SrHgF4 (space group P4/mmm), on the lattice of CaHgF4 / HSE12s / optical absorption threshold at 10 per micron 6.561 eV / optical reflectance for 589 nm light 4.852 % / real refractive index (589 nm) 1.565 / extinction coefficient at 589 nm 0.000 / real refractive index (193 nm) 1.872 / extinction coefficient at 193 nm 0.089
RbNa2OCl (space group P4/mbm) / r2SCAN / optical absorption threshold at 10 per micron 4.074 eV / optical reflectance for 589 nm light 8.180 % / real refractive index (589 nm) 1.798 / extinction coefficient at 589 nm 0.063 / real refractive index (193 nm) 1.651 / extinction coefficient at 193 nm 0.471
CaHgF4 (space group P4/mmm) / HSE12s / optical absorption threshold at 10 per micron 6.230 eV / optical reflectance for 589 nm light 4.763 % / real refractive index (589 nm) 1.558 / extinction coefficient at 589 nm 0.000 / real refractive index (193 nm) 1.881 / extinction coefficient at 193 nm 0.215
Sb3O4Br (space group P4/mmm) / LAK / optical absorption threshold at 10 per micron 2.919 eV / optical reflectance for 589 nm light 21.83 % / real refractive index (589 nm) 2.754 / extinction coefficient at 589 nm 0.006 / real refractive index (193 nm) 2.156 / extinction coefficient at 193 nm 1.931